Computed values

DFT (PBEsol) gives Pt<sub>8</sub>Co (I4/mmm) a magnetic moment of 0.43 μ_B/atom.